DFT results

Calculations on the gas-phase dissociation SiMe2(nPr) → SiMe(nPr) + CH3 with B2GP-PLYP-D3(BJ)//ωB97X-D3(BJ) (remark: not checked against measurements) yield a bond dissociation energy (BDE) at 0 K of 2.67 eV.

Calculations on the gas-phase ion-pair formation e⁻ + CoF(NH2) → Co(NH2)⁺ + F⁻ + e⁻ with PBE0-D3(BJ)//ωB97X-D3(BJ) (remark: not checked against measurements) yield a thermochemical threshold at 0 K of 9.32 eV.

Calculations on the reaction HfCl4 → HfCl3* + Cl* at a full inhibitor layer of 1,3-diisopropylimidazol-2-ylidene (bound by IiPr → C9H15N2* + ½ H2; 1.3 per nm²) on bare W(110) (1.48 nm² cell, gas at 10 Pa) with transition-state theory on optB88-vdW//r²SCAN+rVV10 (remark: not checked against measurements; with estimated vibrations) yield an Arrhenius activation energy for reaction from the adsorbed state (250 °C) of 0.07 eV, a lg(k/s⁻¹) for the reaction starting from the adsorbed state, 250 °C of 12.4, a log10 of the back-reaction rate constant in s⁻¹ at 250 °C of 11.0 and a log10(forward TOF / s⁻¹) at 250 °C, without the back reaction of 4.1.

With DLPNO-CCSD(T)/CBS//B3LYP-D4 plus ωB97M-V/SMD solvation, we obtain for the breaking of the Si-N bond in a cluster model of SiCN, Si(OH)$_3$-NHCH$_3$, on reaction with F⁻ in the aqueous phase (3 additional explicit water molecules, 1 M etchant, associative mechanism) (remark: this method missed its lab check) a relative Gibbs energy of the pre-reactive complex (25 °C, separated reactants as zero) of 29.5 kJ mol⁻¹, a ΔG$_{TS1}$ relative to the sum of the isolated reactants (Si–F bond making, T = 25 °C) of 43.5 kJ mol⁻¹, a free-energy difference at 25 °C (first intermediate, an adduct, minus separated reactants) of 37.2 kJ mol⁻¹, a relative Gibbs energy of TS2 (hydrogen transfer, 25 °C, separated reactants as zero) of 41.8 kJ mol⁻¹, a G(INT2, adduct) − G(separated reactants) at 25 °C of 21.1 kJ mol⁻¹ and a G$_{rel}$ of the 3rd TS (H transfer, T = 25 °C, zero at separated reactants) of 26.6 kJ mol⁻¹.

With DFT-r2SCAN, we obtain for W migration by the vacancy mechanism in HfO2 (Pca21) (path: the lowest for long-range travel along one line, on Hf's site, paired with a vacancy of Hf, charge -2) (remark: a rival form or path lies close; not checked against measurements) a lowest eigenvalue of the saddle-point elastic dipole tensor relative to the orientation-averaged ground state (positive for lattice expansion) of -12.3 eV, an intermediate principal component of the activation elastic dipole, saddle point minus orientation-averaged ground state (positive if it expands the crystal) of 0.2 eV and a maximum eigenvalue of the elastic dipole difference P$_{saddle}$ − ⟨P$_{gs}$⟩, with ⟨ ⟩ the average over orientations (positive = expansive) of 8.3 eV.

With harmonic transition-state theory on r²SCAN+rVV10//rev-vdW-DF2, we obtain for the reaction Si2H6* → SiH3SiH2* + H* on Si-terminated tetragonal MoSi2(112) precovered with 7.3 O per nm² (1.24 nm² cell) (remark: the same calculation in rev-vdW-DF2 missed its lab check on clean surfaces' barriers; the surface itself rearranges; the layer rearranges into a lower form than its reference; the layer has a lower arrangement that the search missed; counts from the reactant's rearranged layer; may include a further rebuilding of the surface; a lower path may have been missed) a 200 °C forward rate constant, log10(k/s⁻¹) of 8.8, a 300 °C forward rate constant, log10(k/s⁻¹) of 9.4, a 400 °C forward rate constant, log10(k/s⁻¹) of 9.9 and a common logarithm of the rate constant of the back reaction in s⁻¹ per site, at 300 °C and unit coverages of 1.7.

Calculations on Ti3P-type Nb$_3$Si (P4$_2$/n) with rev-vdW-DF2 (remark: not checked against measurements) yield a harmonic formation free energy at 200 °C of -0.397 eV per atom, a harmonic formation free energy at 300 °C of -0.392 eV per atom and a harmonic formation free energy at 400 °C of -0.387 eV per atom.

Calculations on an isolated pair of neutral Be and V atoms (lowest electronic state found, relative to the separate atoms) with scalar-relativistic Hartree-Fock (remark: not checked against measurements) yield an interaction energy at a separation of 0.3 Å of 891.3 eV, an interaction energy at a separation of 0.35 Å of 612.2 eV, an interaction energy at a separation of 0.4 Å of 436.9 eV, an interaction energy at a separation of 0.45 Å of 323.0 eV, an interaction energy at a separation of 0.5 Å of 245.8 eV and an interaction energy at a separation of 0.6 Å of 149.0 eV.

Calculations on the reaction [C6H4N3]* + RuO4 → [C6H4N3]O2RuO2* at a full inhibitor layer of benzotriazole (bound by benzotriazole + OH* → C6H4N3* + H2O; 2.1 per nm²), less one molecule per cell, on amorphous SiO$_2$ surface with an OH density of 4.1 nm⁻² (surface cell area 1.45 nm²) with HSE06-D3(BJ)//r²SCAN+rVV10 (remark: not checked against measurements; a higher saddle may lie on the way; an unconfirmed saddle; one patch of a glass that a learned potential made; the reference layer relaxed to a lower form; the slab has a lower form) yield a ΔE‡ relative to the separated reactants of 0.18 eV and an E$_a$ from the adsorbed state of 0.71 eV.

With RPBE//r²SCAN+rVV10, we obtain for the etch step (*N)2(*NH)SiF + HF(g) → (*N)2SiF2···*NH2 (HF adding across the Si-N back bond (to *NH); biaxially strained by +2%) on β-Si$_3$N$_4$(0001) with NH$_2$ and NH coverages of 6.0 and 6.0 nm⁻² (cell area 1.56 nm²) (remark: r2SCAN+rVV10 missed its lab check on barriers) an energy barrier from the adsorbed reactants to the transition state of 1.37 eV, a saddle-point energy relative to the separated-reactant asymptote of 1.10 eV and a backward activation energy E$_a$,b of 0.41 eV.

Calculations on cyclo-C(CHCH$_2$)CCHCHCH adsorbed on Ru(10$\bar{1}$5) with r²SCAN+rVV10//rev-vdW-DF2 (remark: the same calculation in rev-vdW-DF2 missed its lab check) yield a ΔE$_{form}$ (ref. CH$_4$(g) and H$_2$(g)) of 5.65 eV.

With DFT (LDA), we obtain for wurtzite AlN with Mg on 12.5% of the cation sites and Si on 12.5% of the cation sites (stress-free, one quasi-random Al36Mg6Si6N48 cell) (remark: the same calculation in r2SCAN+rVV10 missed its lab check) a kt2 (electromechanical coupling) of 8.2 %.

Calculations on Br(ads) on Mo(110) predosed with O to 10.7 atoms per nm² (supercell area of 1.12 nm²) with rev-vdW-DF2 (remark: the layer has a lower arrangement that the search missed) yield a net adsorbate charge (Bader partitioning of the electron density) of -0.40 e, an adsorbate-induced work function change of -0.06 eV and a highest harmonic wavenumber of the adsorbate of 164 cm^-1.

With RPBE-D3//r²SCAN+rVV10, we obtain for Ru(EtCp)2 adsorbed on bare Ge(100), with buckled dimers (p(2×2)) (coverage 0.78 per nm², intact) (remark: the same calculation in r2SCAN+rVV10 missed its lab check) an E$_{ads}$ (negative for stable adsorption) of -0.80 eV.

With PBE0-D3(BJ)//ωB97X-D3(BJ), we obtain for the gas-phase dissociative ionization e⁻ + ZnEt(NEtMe) → Zn(NEtMe) + C2H5⁺ + 2 e⁻ (remark: not checked against measurements) a thermochemical threshold at 0 K of 11.05 eV.

Calculations on the gas-phase dissociative ionization e⁻ + Rh(C5Me5)(CO)2 → Rh(C5Me5)(CO) + CO⁺ + 2 e⁻ with PBE0-D3(BJ)//ωB97X-D3(BJ) (remark: not checked against measurements; a ground state's spin is unsure) yield a thermochemical threshold at 0 K of 16.40 eV.

With r²SCAN+rVV10, we obtain for one Ir atom on free-standing pristine graphene, at 6% biaxial tension (remark: this method missed its lab check) a binding energy at the global-minimum site with respect to the free atom, positive if bound of 1.78 eV, an energy at the penetration transition state, referenced to the free atom of 0.68 eV, an energy of the Ir atom at its global minimum site, bulk Ir as reference of 5.81 eV and an energy at the through-sheet saddle point with respect to bulk iridium of 8.26 eV.

Calculations on the etch step (*C)3Si(OH) + H2O(g) + H2O(g) → (*C)2Si(OH)2 + *CH + H2O(g) (H2O breaking the Si-C back bond, with a second H2O as the proton's relay) on OH-functionalized (0001) surface of 4H-SiC (one Si–OH bond per top Si atom) (cell area 0.98 nm²) with r²SCAN+rVV10 (remark: on the hexagonally stacked one of this polytype's two terraces; the saddle covers only a later part of the step; charges from the smooth valence density) yield a transition-state Bader charge q of the reacting carbon atom of -2.42 e and a transition-state Bader charge q of the reacting silicon atom of 2.90 e.

With DFT-PBEsol, we obtain for B-doped wurtzite Al$_{0.75}$Sc$_{0.25}$N with B on 2.08% of cation sites (stress-free, one Al$_{35}$Sc$_{12}$BN$_{48}$ SQS, most favourable unconstrained ferroelectric reversal path identified in a cell of 48 f.u.) (remark: not checked against measurements) a ΔE$_{sw}$ (switching barrier) of 64.2 meV per formula unit.

Calculations on one NH3 molecule in phosphorus-doped oxide (PSG) with 1 P per 8 Si (Si$_{32}$P$_4$O$_{74}$ cell) (deepest energy well in a single cell, centered 2.26 Å from the closest atom of the undisturbed matrix, with a closest contact of 2.00 Å between N and Si) with rev-vdW-DF2 on r²SCAN+rVV10 geometries (remark: not checked against measurements; the glass is a bond-switching model) yield a solution energy (relative to the free gas, negative if bound) of -0.76 eV.

With LAK on r²SCAN geometries, we obtain for a Ga atom (bonded to 5 O at 1.87 to 2.12 Å) in amorphous In-Ga-Zn oxide (In:Ga:Zn = 2:2:1) (defect-free, quenched sample 6) (remark: such values missed their lab check; a learned potential made the glass) a ⁷¹Ga NMR quadrupolar coupling parameter C_Q of 16.2 MHz.

Calculations on SiHN(CH$_3$)$_2$(ads) → N(CH$_3$)$_2$(ads) + SiH(ads) on δ-Ni$_2$Si(100) with Ni termination, axes b < a < c with optB88-vdW//rev-vdW-DF2 (remark: the same calculation in rev-vdW-DF2 missed its lab check) yield an activation barrier relative to the adsorbed reactant of 1.09 eV.

Calculations on Si diffusion into the Al-terminated Al$_3$Ta(110) surface (1.4 Si atoms/nm², from its most stable site on the surface to that 2.15 to 5 Å deep) with rev-vdW-DF2 + harmonic transition-state theory (remark: not checked against measurements; metastable, as a structure with a displaced host atom lies lower; a lower minimum on the outer side makes the barrier from there higher; the saddle leads to a state with a displaced host atom) yield a log₁₀ rate constant (s⁻¹) at 200 °C of -19.9, a log₁₀ rate constant (s⁻¹) at 300 °C of -14.3 and a log₁₀ rate constant (s⁻¹) at 400 °C of -10.4.

Calculations on the gas-phase dissociative electron attachment e⁻ + Mg(OH)(OtBu) → Mg(OtBu)⁻ + OH with r²SCAN-D4//ωB97X-D3(BJ) (remark: not checked against measurements) yield a thermochemical threshold at 0 K of 3.28 eV.

With HSE06 on r²SCAN geometries, we obtain for an H atom (of a hydroxyl; nearest O at 0.999 and 1.73 Å; its O has Ga at 1.91 Å (which has 4 O), Ga at 1.97 Å (5 O)) at interstitial H (charge +1; as a hydroxyl; nearest metals Ga at 2.3 Å, Ga at 2.4 Å, Ga at 2.5 Å, In at 3.1 Å and In at 3.2 Å) in amorphous indium-gallium oxide (1:5 In:Ga) (remark: such values missed their lab check, which had only other elements; a learned potential made the glass) an electric quadrupole coupling constant C_Q of the ²H nucleus of 0.197 MHz and an asymmetry parameter η of the electric field gradient tensor of 0.07.

Calculations on the etch step (*NH)2(*O)Si(OH) + HF(g) + H2O(g) → (*NH)(*O)SiF(OH) + *NH2 + H2O(g) (HF breaking the Si-N back bond, with H2O as the proton's relay) on amorphous Si$_2$N$_2$O surface bearing 1.7 NH$_2$ groups, 3.4 OH groups and 3.4 NH groups per square nanometer (1.18 nm² slab cell, reaction at the Si with starting bonds of 1.62 and 1.66 Å to O and 1.70 and 1.73 Å to N, of which the 1.73 Å one is cleaved) with r²SCAN+rVV10 (remark: its edge-sharing tetrahedra may be unusually reactive; one patch of a glass that a learned potential made; one site of one small amorphous model; the surface is metastable, as it has a lower form) yield a top of the slab's occupied states relative to vacuum at the end of the step, with any evolved gas removed of -5.62 eV, an E$_{LUMO}$ − E$_{vac}$ of the slab (after the step, any gaseous product desorbed) of -1.17 eV and a Δμ$_⊥$ per cell (outward positive, post-step minus pre-step surface, any gas product gone) of -0.02 e Å.

With DFT-PBEsol, we obtain for polar orthorhombic (Pca21) Hf0.5Zr0.5O2 with In on 12.5% of the cation sites and Ta on 12.5% of the cation sites (stress-free, one quasi-random Hf12Zr12In4Ta4O64 cell, uniform polarization reversal with the polar and spacer layers swapping roles) (remark: the same calculation in r2SCAN+rVV10 missed its lab check; real films switch at far lower fields) an intrinsic E$_c$ from the steepest slope of the path (forward) of 11.5 MV/cm and an intrinsic coercive field from max. dE/dP along the path, backward switching of 11.3 MV/cm.

Calculations on the ionizing collision of an electron with a free NHBr molecule producing NBr + H⁺ + 2e with PBE0-D3(BJ)//ωB97X-D3(BJ) (remark: not checked against measurements) yield a thermochemical threshold at 0 K of 16.98 eV.

Calculations on an isolated pair of neutral He and N atoms (lowest electronic state found, head-on collision, by centre-of-mass energy) with scalar-relativistic MP2 (remark: not checked against measurements) yield a classical turning point at 1 eV of 1.653 Å, a classical turning point at 3 eV of 1.347 Å, a classical turning point at 10 eV of 0.745 Å, a classical turning point at 30 eV of 0.549 Å, a classical turning point at 100 eV of 0.375 Å and a classical turning point at 300 eV of 0.235 Å.

Calculations on Au on Mg's site in MgO (Fm-3m) (in its lowest form at each charge) with DFT-r2SCAN (remark: not checked against measurements) yield a relaxation volume in charge state 0 of 10.5 Å^3.

With r²SCAN on r²SCAN+rVV10 geometries, we obtain for the reaction Si-CH3 + H2 → Si-H + CH4 of one molecule with one Si-CH3 bond in OSG network (SiCOH) of composition Si$_{27}$C$_{18}$O$_{45}$H$_{54}$ with 1.5 silicon atoms per CH3 group (at one 1.84 Å Si–C linkage selected for a low-energy final state, target Si bonded to 3 O and 1 C, leaving C to 3 H and 1 Si, with Si–C–X angles of 107°, 112° and 113°) (remark: the same calculation in r2SCAN+rVV10 missed its lab check on reaction energies; the glass is a bond-switching model) an E(reacted glass) + E(gas-phase by-product) − E(pristine glass) − E(gas-phase reactant) of -0.32 eV.

With r²SCAN+rVV10, we obtain for the surface formed by adsorbing HF on bare InP(110) at an areal density of 2.0 nm⁻² (1.47 nm² supercell) (remark: a rebuilt layer, which a real surface needn't reach) a q_P from Bader analysis before modification, averaged over surface P that will bond to 1 added H of -0.82 e, a mean Bader charge of surface P bonded to 1 added H, after modification of -0.01 e, a mean interatomic distance, prior to modification, along the P–In back bonds that stay intact, for surface P binding 1 added H of 2.509 Å and a final mean length of surviving P–In back bonds at surface P coordinated by 1 added H of 2.538 Å.